Computed values

## a-Al2O3 slab with 7.2 surface OH per nm², reaction OH* + AcOH → OAc* + H2O (AcOH = acetic acid), 1.11 nm² cell
ωB97M-V//r2SCAN+rVV10 results
remark: not checked against measurements; one patch of a glass that a learned potential made; the slab has a lower form
energy change of reaction from isolated reactants to adsorbed products: -0.91 eV

## NH2/H-terminated AlN(10-10), with one NH2 per surface Al and one H per surface N, reaction N-H* + N-AlMe(OiPr)* → (N)2Al(OiPr)* + CH4 (later ligand exchange; following N-H* + AlMe2(OiPr) → N-AlMe(OiPr)* + CH4; the grafted Al is bonded to one N and one NH2 of the surface), 0.93 nm² cell
HSE06-D3(BJ)//r2SCAN+rVV10 results
remark: not checked against measurements; may be largely strain
ΔE to the non-interacting products (reaction energy): 0.60 eV
ΔE(ads. products), pre-desorption reaction energy: 0.39 eV
desorption energy E_des (gaseous product): 0.21 eV

## the reaction CHCHCCH* → CHCHC* + CH* on Ni/Si-terminated NiSi(010) (axes b < a < c)
rev-vdW-DF2 results
remark: not checked against measurements
reaction energy relative to isolated adsorbed species, without coadsorbate interactions: -0.08 eV

## TiN(111) capped with a complete F layer in place of the next N layer, reaction F* + HfCl4 → Cl* + HfFCl3, 0.93 nm² cell
r2SCAN+rVV10 results
remark: not checked against measurements
energy change of reaction from isolated reactants to adsorbed products: -0.73 eV
reaction energy including product desorption, relative to the separated reactants: -0.37 eV
desorption energy E_des of the gas-phase product: 0.36 eV

## the reaction CH3C(O)NC* → CH3* + CNCO* on Co(0001)
rev-vdW-DF2 results
remark: not checked against measurements
reaction energy relative to isolated adsorbed species, without coadsorbate interactions: 0.66 eV

## surface reaction Al(CH3)2Cl2* + Rh(PF3)2* ⟶ Rh(CH3)(PF3)2* + Al(CH3)Cl2* on the Al/Rh-terminated RhAl(110) slab
RPBE//rev-vdW-DF2 results
remark: this method puts whole depositions too far uphill
reaction energy relative to isolated adsorbed species, without coadsorbate interactions: 0.33 eV

## transfer of hfac from adsorbed BOC(CF3)(CHC(CF3)(O)) to the Rh(111) surface to leave an adsorbed B atom, hfac: hexafluoroacetylacetonate
r2SCAN+rVV10//rev-vdW-DF2 results
remark: not checked against measurements; the slab's lower magnetic state isn't used
reaction energy relative to isolated adsorbed species, without coadsorbate interactions: 0.79 eV

## a-HfO2 slab with 6.7 surface OH per nm², reaction ethanedithiol → C2H5S2* + H* (by S-H scission; ethanedithiol = 1,2-ethanedithiol), 1.19 nm² cell
optB88-vdW//r2SCAN+rVV10 results
remark: not checked against measurements; one patch of a glass that a learned potential made
energy change of reaction from isolated reactants to adsorbed products: -0.91 eV

## amorphous Si3N4 with 4.3 NH2 and 4.3 NH per nm², carrying the product of N-H* + MoO2Br2 → N-MoO2Br* + HBr, reaction MoO2Br* + H2 → MoHOBr(OH)*, 1.16 nm² cell
ωB97M-V//r2SCAN+rVV10 results
remark: not checked against measurements; its edge-sharing tetrahedra may be unusually reactive; one patch of a glass that a learned potential made; the precursor's own reaction is doubtful; the slab has a lower form
energy change of reaction from isolated reactants to adsorbed products: 0.44 eV

## reaction Zr(CH3)(Cp)* → Zr(CH3)* + (Cp)* on Si-terminated ZrSi2(021) (axes c < a < b)
RPBE//rev-vdW-DF2 results
remark: this method puts whole depositions too far uphill
reaction energy relative to isolated adsorbed species, without coadsorbate interactions: 1.16 eV

## conversion of surface-bound cyclo[CCCH(O)CHCHCH] to cyclo[CCCCH(O)CHCH] by O adatoms, with OH* as co-product, on Mo(321)
optB88-vdW//rev-vdW-DF2 results
remark: not checked against measurements
reaction energy relative to isolated adsorbed species, without coadsorbate interactions: 0.85 eV

## a-SiO2 slab with 4.1 surface OH per nm², reaction [C2H3O2]* + Mo(PhEt)2 → [C2H3O2]Mo(PhEt)* + PhEt (Mo(PhEt)2 = bis(ethylbenzene)molybdenum) at a full inhibitor layer of acetic acid (bound by AcOH + OH* → C2H3O2* + H2O; 3.4 per nm²), 1.45 nm² cell
HSE06-D3(BJ)//r2SCAN+rVV10 results
remark: not checked against measurements; one patch of a glass that a learned potential made; the slab has a lower form
energy change of reaction from isolated reactants to adsorbed products: 0.70 eV

## surface reaction AlH(CH3)2_ads → AlH(CH3)_ads + CH3_ads on RuAl(100), Al termination
r2SCAN+rVV10//rev-vdW-DF2 results
remark: this method puts whole depositions too far uphill
reaction energy relative to isolated adsorbed species, without coadsorbate interactions: 0.72 eV

## elementary step CH2C(O)CHN(CH2)CH2O* + * → CH2N(CH2)CHC(CH2)O* + O* on Cu(111)
r2SCAN+rVV10//rev-vdW-DF2 results
remark: not checked against measurements
reaction energy relative to isolated adsorbed species, without coadsorbate interactions: 0.41 eV

## elementary step CH3C(CH)C(CH)CH3* + * → CH3C(C)C(CH)CH3* + H* on Ru(10-11)
r2SCAN+rVV10//rev-vdW-DF2 results
remark: not checked against measurements
reaction energy relative to isolated adsorbed species, without coadsorbate interactions: -0.70 eV

## reaction cyclo[CCHCH2CHCHCHCHCH]* → CHCHCHCHCHCH2CHC* on Al-terminated θ-CuAl2(001)
RPBE//rev-vdW-DF2 results
remark: not checked against measurements
reaction energy relative to isolated adsorbed species, without coadsorbate interactions: -0.33 eV

## formation of Ir(CH3CH(CH2)CH3)F5* and Al(CH3CH(CH2)CH3)2F* from IrF5* and Al(CH3CH(CH2)CH3)3F* on the Al/Ir-terminated IrAl(110) slab
RPBE//rev-vdW-DF2 results
remark: this method puts whole depositions too far uphill; a bond is so stretched that an adsorbate may be little more than its pieces
reaction energy relative to isolated adsorbed species, without coadsorbate interactions: -0.62 eV

## the reaction CH* → C* + H* on Si-terminated Mo5Si3(110)
r2SCAN+rVV10//rev-vdW-DF2 results
remark: not checked against measurements
reaction energy relative to isolated adsorbed species, without coadsorbate interactions: 0.65 eV

## PtCl2(CO)* → PtCl2* + CO* step on the Si-terminated PtSi(011) surface, indexed with b < a < c
optB88-vdW//rev-vdW-DF2 results
remark: this method puts whole depositions too far uphill
reaction energy relative to isolated adsorbed species, without coadsorbate interactions: 0.50 eV

## the reaction SiCl2* → SiCl* + Cl* on Si-terminated TaSi2(10-12)
r2SCAN+rVV10//rev-vdW-DF2 results
remark: not checked against measurements
reaction energy relative to isolated adsorbed species, without coadsorbate interactions: -0.83 eV

## H atom transfer from adsorbed CoH(PF3) to the Si-terminated CoSi2(111) surface, leaving Co(PF3)*
optB88-vdW//rev-vdW-DF2 results
remark: this method puts whole depositions too far uphill
reaction energy relative to isolated adsorbed species, without coadsorbate interactions: -0.24 eV

## the reaction Al(N(CH3)2)2(Me-amd)* → Al(N(CH3)2)(Me-amd)* + N(CH3)2* on Al/Ni-terminated NiAl(110), Me-amd: N,N'-dimethylacetamidinate
RPBE//rev-vdW-DF2 results
remark: this method puts whole depositions too far uphill
reaction energy relative to isolated adsorbed species, without coadsorbate interactions: -0.46 eV

## elementary step cyclo[C(CH2CH3)(O)CHCHCHCH]* → (EtCp)* + O* over Ir(111)
r2SCAN+rVV10//rev-vdW-DF2 results
remark: not checked against measurements
reaction energy relative to isolated adsorbed species, without coadsorbate interactions: -0.52 eV

## surface reaction N(CH3)2(ads) → CH3NCH2(ads) + H(ads) on C49-TiSi2(021) with Si termination (lattice parameters a < c < b)
optB88-vdW//rev-vdW-DF2 results
remark: not checked against measurements
reaction energy relative to isolated adsorbed species, without coadsorbate interactions: 0.37 eV